Calculated properties

## Cr(Se2O5)(HSeO3) (P2_1/c, no. 14)
hybrid DFT (HSE06) results
theoretical direct gap Eg^dir: 4.71 eV